DFT results

Crystal & Symmetry & Theory & Remark & Enthalpy of mixing ΔH_mix from the R3̄m end members Ti₂V₃Cu and Ta₂V₃Cu [meV atom⁻¹] \\
\hline
TaTi3V6Cu2 & R3m & SG4 & doubtful: it includes the strain energy of another functional's geometry & 2.949 \\